compound; theory; aluminum-bromine distance in the activated complex (bond being broken) [angstrom]; ν‡ (magnitude of the imaginary frequency, fixed slab) [cm-1]; net charge on the adsorbate at the saddle point (Bader partitioning) [e]; zero-point vibrational energy correction to the forward reaction barrier [eV]
bond-breaking step that turns adsorbed AlBr2Cl into adsorbed AlBrCl plus bromine adatom on Al/Sc-terminated Al3Sc(111); rev-vdW-DF2; 2.84; 47; -0.98; -0.01